First-principles data

MgBeAsH (space group P3m1) was studied in r2SCAN, where its volume per atom equals 13.0 A^3/atom.